First-principles data

[HSE06 + spin-orbit coupling] InSe3Te (space group P2_1/m, No. 11), p-type carriers: largest ratio of power factor to scattering time at room temperature = 1.8 ×10¹⁰ W/(m K² s), largest ratio of power factor to scattering time at 600 K = 5.3 ×10¹⁰ W/(m K² s), largest ratio of power factor to scattering time at 900 K = 7.0 ×10¹⁰ W/(m K² s)
[PBEsol+U] inverse trirutile O6V2W (remark: without LO-TO splitting): highest optical phonon frequency at Γ = 830 cm-1
[r2SCAN] CdCu2Se3SiTe (space group Cm, No. 8), absolute temperature 300 K: heat-carrier mean free path (median) = 150 nm, median speed of heat-carrying phonons = 2.0 km s⁻¹, median heat-carrier lifetime = 53 ps
[r2SCAN+rVV10] BiSb3Se6 (space group P2_1/m, No. 11): specific heat at constant volume at 298 K = 0.231 kJ/(kg K)
[r2SCAN+rVV10 and HSE06] C10H10Br4MnN2 (space group C2/c, No. 15): ε∞ = 3.49, ε0 − ε∞ = 2.84, RI = 1.87, double refraction = 0.246, sub-bandgap reflectance = 0.092, clamped-ion polarisability = 35.8 Å³ per formula unit
[r2SCAN] ZrW2O8 (zirconium tungstate) (space group Pmn2_1, No. 31): vibrational free energy at 50 K = 70 meV per atom, vibrational free energy at 100 K = 68 meV per atom, vibrational free energy at 200 K = 55 meV per atom, vibrational free energy at 298 K = 35 meV per atom, vibrational free energy at 600 K = -62 meV per atom, vibrational free energy at 1000 K = -245 meV per atom
[r2SCAN] GeIO6Rb (space group P312, No. 149), absolute temperature 600 K: percentage ratio of third-order to harmonic forces under classical thermal sampling = 18, four-phonon share of heat-carrying phonon scattering in per cent = 19, 100 × κC/(κP + κC) = 9
[r2SCAN] HfNi5 (space group F-43m): highest phonon frequency ω_max = 410 cm-1, average phonon frequency = 188 cm-1, Debye characteristic temperature from the first moment of the phonon spectrum = 360 K, largest gap in the phonon spectrum = 26 cm-1, zero-point energy = 34.9 meV per atom, specific heat at constant volume at 298 K = 0.293 kJ/(kg K)
[r2SCAN+U] B2GeNiO6 (space group R-3, No. 148), absolute temperature 600 K: frequency at 50% cumulative lattice thermal conductivity = 121 cm-1, frequency at 90% cumulative lattice thermal conductivity = 281 cm-1
[HSE06 + spin-orbit coupling] AsRhSb (space group P2_1/c, No. 14), electrons in the conduction band: thermoelectric power at 600 K and a carrier density of 1e+18 cm⁻³ = -468 μV/K, thermoelectric power at 600 K and a carrier density of 1e+19 cm⁻³ = -413 μV/K, thermoelectric power at 600 K and a carrier density of 1e+20 cm⁻³ = -234 μV/K, thermoelectric power at 600 K and a carrier density of 1e+21 cm⁻³ = -119 μV/K
[r2SCAN+rVV10] Br2Cu3O6Se2 (space group C2/m, No. 12), absolute temperature 300 K: phonon frequency below which 50% of the heat is carried for a grain size of 100 nm = 45 cm-1, phonon frequency below which 90% of the heat is carried for a grain size of 100 nm = 175 cm-1
[r2SCAN + spin-orbit coupling] SiN2 (space group Pa-3), electrons: thermoelectric power at room temperature and a carrier density of 1e+18 cm⁻³ = -634 μV/K, thermoelectric power at room temperature and a carrier density of 1e+19 cm⁻³ = -436 μV/K, thermoelectric power at room temperature and a carrier density of 1e+20 cm⁻³ = -243 μV/K, thermoelectric power at room temperature and a carrier density of 1e+21 cm⁻³ = -88 μV/K